Calculations on the gas-phase dissociative electron attachment e⁻ + GeMe2Et → GeMe2 + C2H5⁻ with ωB97M-V//ωB97X-D3(BJ) (remark: not checked against measurements; a structure keeps a stray imaginary mode) yield a minimum energy thermochemically required for the reaction at 0 K of 2.08 eV.

With CCSD(T)//ωB97X-D3(BJ), we obtain for the gas-phase dissociative ionization e⁻ + Mo(CO)2(CNMe) → Mo(CO)(CNMe) + CO⁺ + 2 e⁻ (CNMe: methyl isocyanide) (remark: not checked against measurements; some of this molecule's thresholds have a large triples correction; a ground state's spin is unsure) a minimum energy thermochemically required for the reaction at 0 K of 16.50 eV.